Computed values

formula & symmetry & system & functional & atomic volume [Å^3/atom] \\
\hline
C5H2NBrCl4 & No. 1 & non-spin-polarized & r2SCAN+D4 & 19 \\
Hg8IBr & R3m & - & optB86b-vdW & 30 \\